Calculated properties

[r²SCAN] Au₂K₅NaO₂ (I4/mmm): mean electron effective mass = 0.38 m_e
[LDA] AgBiOCl2 (Cmcm) (remark: doubtful: differences from other cells or methods may come from unequal k-meshes, smearings or other settings): mean electron effective mass = 0.41 m_e
[PBE+D3(BJ)] Sb2SeTe2 (Pm), sheet, 1 layer: mean electron effective mass = 0.11 m_e
[r²SCAN] MgZnCd2O4 (Pm): mean electron effective mass = 0.19 m_e
[GGA-PBEsol] Cl₃HK₂Na₂ (I4/mmm): mean electron effective mass = 1.39 m_e
[GGA-PBEsol] CsKPdCl4 (Imma): mean electron effective mass = 1.19 m_e
[RPBE] In₄SSe₂Te (Pm): mean electron effective mass = 0.10 m_e
[GGA-PBEsol] Al5InP3As3 (Cm) (remark: doubtful): mean electron effective mass = 0.32 m_e
[r2SCAN+D3(BJ)] Janus SSeSn (P3m1): mean electron effective mass = 0.38 m_e
[GGA-PBE] LiN₂NaO₆ (R3̄): mean electron effective mass = 2.93 m_e
[r²SCAN] HgMgTe₃Zn (P3m1): mean electron effective mass = 0.08 m_e
[r²SCAN] GeO₈Si₃ (C2): mean electron effective mass = 0.57 m_e